compound & symmetry & method & calculated E_gap [eV] \\
\hline
C15H17N5O2 & P-1, triclinic & HSE06 & 4.64 \\